Computed values

Ag3CuI4 in R-3m by PET-OMAD-S (machine-learned potential) → mean atomic volume 26 Å³/atom